Computed values

crystal & space group & system & method & result \\
\hline
Co$_{3}$Fe$_{2}$Mn & P$\bar{3}$m1 & - & DFT (r2SCAN) & shear elastic modulus 127 GPa; modulus of elasticity 315 GPa \\
As$_{2}$CaNi$_{2}$(103) surface & I4/mmm & spin-paired calculation & DFT (r2SCAN) & vacuum work function 4.02 eV \\